{"compound": "amorphous In-Ga-Zn oxide (In:Ga:Zn = 1:1:2)", "system": "In atom (bonded to 5 O; 2.87 Å from the defect) at an O vacancy holding two H (charge +2; as one H on metal and a hydroxyl; the missing O was bonded to 3 In and 1 Zn; nearest metals Zn at 1.9 Å, In at 2.0 Å, In at 2.3 Å, In at 2.9 Å and Zn at 3.7 Å)", "method": "r2SCAN", "remark": "such values missed their lab check, which had only other elements; a learned potential made the glass", "quadrupole coupling C_Q of ¹¹⁵In [MHz]": 280, "field-gradient asymmetry η": 0.53}
{"compound": "amorphous InGaZnO_x (In/Ga/Zn molar ratio 2/2/1)", "system": "Ga atom (bonded to 4 O; 2.54 Å from the defect) at interstitial H (charge +1; as a hydroxyl; nearest metals Ga at 2.5 Å, Ga at 2.5 Å, In at 2.6 Å, Ga at 2.7 Å and In at 3.1 Å)", "method": "LAK on r2SCAN geometries", "remark": "such values missed their lab check; a learned potential made the glass", "quadrupole coupling C_Q of ⁷¹Ga [MHz]": -11.7}
{"compound": "pair of neutral Ca and Tl atoms in vacuum", "system": "lowest electronic state found, relative to the separate atoms", "method": "scalar-relativistic Hartree-Fock", "remark": "not checked against measurements", "interaction energy (0.7 Å apart) [eV]": 742.5, "interaction energy (0.8 Å apart) [eV]": 449.7, "interaction energy (0.9 Å apart) [eV]": 284.6}
{"compound": "polar orthorhombic HfO2 (space group Pca2_1) with 3.12% of the cations replaced by Al and 3.12% by V", "system": "stress-free, one quasi-random Hf30AlVO64 cell", "method": "r2SCAN", "remark": "not checked against measurements", "mean optical permittivity": 4.78}
{"compound": "amorphous In-Ga oxide (In:Ga = 2:1)", "system": "13 O atoms (those within 4 Å of the defect) at interstitial H (charge -1; as H on metal; nearest metals In at 1.8 Å, In at 2.2 Å, Ga at 2.3 Å, In at 2.6 Å and Ga at 3.5 Å)", "method": "r2SCAN", "remark": "not checked against measurements; a learned potential made the glass; usually not the lowest form at this charge; without the cell's charged background, about 0.2 eV higher per unit of positive charge", "mean initial-state O 1s binding-energy shift (relative to the same atoms without the defect) [eV]": -0.05}
{"compound": "amorphous InGaZnO_x (In/Ga/Zn molar ratio 5/1/6)", "system": "H atom (neighbours Ga at 1.64 Å (which has 3 O), Zn at 1.86 Å (3 O); nearest O at 2.75 and 2.87 Å) at an O vacancy holding one H (charge +1; as H on metal; the missing O was bonded to 1 In, 1 Ga and 1 Zn; nearest metals Ga at 1.8 Å, Zn at 2.0 Å, In at 2.5 Å, Zn at 3.3 Å and In at 3.8 Å)", "method": "LAK on r2SCAN geometries", "remark": "such values missed their lab check, which had only other elements; a learned potential made the glass", "quadrupole coupling C_Q of ²H [MHz]": 0.064, "field-gradient asymmetry η": 0.40}
{"compound": "clean (111) facet of Cu", "system": "(cyclopentadienyl)tris(dimethylamido)hafnium adsorbed on a full inhibitor layer of pyrrole (bound by pyrrole → C4H4N* + ½ H2; 4.0 per nm²), less one molecule per cell,, 1.48 nm² cell", "method": "r2SCAN+rVV10", "remark": "not checked against measurements", "molecular adsorption energy (negative if bound) [eV]": -1.17}
{"compound": "gaseous ZrCl3(OPh)⁺", "system": "doublet, cation of: trichloro(phenoxo)zirconium", "method": "ωB97X-D3(BJ)", "Zr-Cl distance (center to ligand) [Å]": 2.289, "Zr-O distance [Å]": 2.025, "smallest Cl-Zr-Cl angle [degrees]": 111, "largest Cl-Zr-Cl angle [degrees]": 113, "smallest Cl-Zr-O angle [degrees]": 105, "largest Cl-Zr-O angle [degrees]": 108}
{"compound": "the gas-phase reaction Hf(NEt2)(OMe)3 → HfH(OMe)3 + EtN=CHMe", "method": "PBE0-D3(BJ)", "magnitude of the transition state's imaginary frequency [cm-1]": 292, "C-H distance in the transition state (breaking bond) [Å]": 1.820, "Hf-N distance in the transition state (breaking bond) [Å]": 2.338, "Hf-H distance in the transition state (forming bond) [Å]": 1.940}
{"compound": "tetragonal (P42/nmc) Hf0.5Zr0.5O2", "system": "stress-free, one quasi-random Hf16Zr16O64 cell", "method": "HSE06", "remark": "not checked against measurements", "mean optical permittivity": 4.60}
{"compound": "underdense amorphous InGaZnO4 of density 5.53 g/cm³", "system": "Ga atom (bonded to 4 O; 2.46 Å from the defect) at interstitial H (charge +1; as a hydroxyl; nearest metals Ga at 2.5 Å, In at 2.7 Å, In at 2.7 Å, In at 2.8 Å and Zn at 3.1 Å)", "method": "LAK on r2SCAN geometries", "remark": "such values missed their lab check; a learned potential made the glass", "quadrupole coupling C_Q of ⁷¹Ga [MHz]": 13.1}
{"compound": "Y/Ta co-doped tetragonal Hf0.5Zr0.5O2 (P42/nmc) with 6.25% Y and 6.25% Ta on the cation sites", "system": "clamped to the polar phase's (001) plane at 0% biaxial strain, in its own lowest orientation, one quasi-random Hf14Zr14Y2Ta2O64 cell", "method": "r2SCAN+rVV10", "volume per cation site [Å³]": 33.69, "mean in-plane stress (positive if tensile) [GPa]": 0.2}